Cd1 Hg1 S3 Se1 Zn2 (space group Pm) (+2.4% biaxial strain in the (001) plane, other dimensions held) was studied in HSE, where its lowest optical phonon at the zone centre (negative if imaginary) equals 35.76 cm⁻¹.
LiO (space group P42/mnm) was studied in HSE, where its lowest optical phonon at the zone centre (negative if imaginary) equals 136.2 cm⁻¹.
N2 P1 Tl1 (space group Fd3̄m) was studied in GGA-PBEsol, where its lowest optical phonon at the zone centre (negative if imaginary) equals -216.1 cm⁻¹ and its birefringence (extraordinary less ordinary index) equals 0.000.
Within r²SCAN, N2 Pb1 Si1 (space group I4̄2d) (on the lattice of CaSiN2) is found to have a lowest optical phonon at the zone centre (negative if imaginary) of -243.6 cm⁻¹.
Au1 Br4 Tl1 (space group C2/m) (-1.5% biaxial strain in the (010) plane) was studied in DFT-LDA (remark: doubtful: differences from other cells or methods may come from unequal k-meshes, smearings or other settings), where its lowest optical phonon at the zone centre (negative if imaginary) equals 37.69 cm⁻¹.
Within GGA-PBEsol, RaSrSTe (space group R3m) (+3% uniaxial strain along [0001], other dimensions held) is found to have a lowest optical phonon at the zone centre (negative if imaginary) of 62.60 cm⁻¹, a mean electronic relative permittivity of 5.615, a long-wavelength refractive index (mean over directions) of 2.370 and a birefringence (extraordinary less ordinary index) of 0.011.
C1 Mg1 Ta3 (space group Pm3̄m) was studied in GGA-PBEsol, where its lowest optical phonon at the zone centre (negative if imaginary) equals 97.19 cm⁻¹.
Au2 In3 Sn1 (space group P4̄m2) was studied in HSE, where its lowest optical phonon at the zone centre (negative if imaginary) equals 52.20 cm⁻¹.
Within r²SCAN, In1 Pt2 Zn1 (space group Pmm2) (+1% biaxial strain in the (010) plane) is found to have a lowest optical phonon at the zone centre (negative if imaginary) of 52.19 cm⁻¹.
Within GGA-PBEsol, Hf1 N2 Sn3 Zr4 (space group Fmmm) is found to have a lowest optical phonon at the zone centre (negative if imaginary) of -44.45 cm⁻¹.
Cd3 Hg1 S1 Te3 (space group P3m1) (-1.5% uniaxial strain along [11-20]) was studied in r²SCAN, where its lowest optical phonon at the zone centre (negative if imaginary) equals 18.51 cm⁻¹.
Within GGA-PBEsol, Co1 Ir3 Ti2 (space group R3̄m) is found to have a lowest optical phonon at the zone centre (negative if imaginary) of -101.2 cm⁻¹.
Within SevenNet-0 (machine-learned potential), Hf1 Mo2 Pt1 S8 (space group C2/m) is found to have a lowest optical phonon at the zone centre (negative if imaginary) of -97.24 cm⁻¹.
Within SevenNet-0 (machine-learned potential), RbReCl6 (space group R-3) (+0.5% biaxial strain in the (10-10) plane) is found to have a lowest optical phonon at the zone centre (negative if imaginary) of 24.63 cm⁻¹.
Within GGA-PBEsol, C3 N3 Ti5 V1 (space group P3m1) is found to have a lowest optical phonon at the zone centre (negative if imaginary) of 130.2 cm⁻¹.
Within HSE, Al1 Ba1 Ga2 Zn2 (space group P3̄m1) is found to have a lowest optical phonon at the zone centre (negative if imaginary) of 23.57 cm⁻¹.
Tl2MnCl5Br (space group I4mm) was studied in HSE, where its lowest optical phonon at the zone centre (negative if imaginary) equals 17.82 cm⁻¹.
Within GGA-PBEsol, Au5 Ga1 Sb1 (space group P4/mmm) is found to have a lowest optical phonon at the zone centre (negative if imaginary) of 31.39 cm⁻¹.
Within HSE, Bi1 P1 Sc2 (space group P6₃/mmc) (+1.5% biaxial strain in the (11-20) plane) is found to have a lowest optical phonon at the zone centre (negative if imaginary) of 57.09 cm⁻¹.
Ag1 In1 Sb2 (space group Pmm2) was studied in GGA-PBEsol, where its lowest optical phonon at the zone centre (negative if imaginary) equals -41.33 cm⁻¹.
In1 N2 Sc1 (space group Pmmn) (at 6 GPa) was studied in GGA-PBEsol, where its lowest optical phonon at the zone centre (negative if imaginary) equals 120.0 cm⁻¹, its mean lattice thermal conductivity at 300 K equals 15.10 W/(m K) and its mean lattice thermal conductivity at 300 K with a single isotope of each element equals 15.12 W/(m K).
Within SevenNet-0 (machine-learned potential), CoPt (space group P4/nmm) is found to have a lowest optical phonon at the zone centre (negative if imaginary) of 30.06 cm⁻¹.
Sc3In2AlN6 (space group P-3m1) was studied in GGA-PBEsol, where its lowest optical phonon at the zone centre (negative if imaginary) equals 76.09 cm⁻¹, its mean electronic relative permittivity equals 8.694, its mean lattice thermal conductivity at 300 K equals 8.254 W/(m K), its lattice thermal conductivity across the c axis at 300 K equals 9.429 W/(m K), its lattice thermal conductivity along the c axis at 300 K equals 5.904 W/(m K) and its mean lattice thermal conductivity at 300 K with a single isotope of each element equals 8.260 W/(m K).
Co1 Cr1 Fe4 (space group F4̄3m) was studied in r²SCAN, where its lowest optical phonon at the zone centre (negative if imaginary) equals 113.9 cm⁻¹.